DFT results

| compound | symmetry | theory | mean distance d_avg of the 4 nearest atoms from the Sb site [Å] |
|---|---|---|---|
| Sb₃N₅ | C2/c, #15 | HSE06 | 1.986 |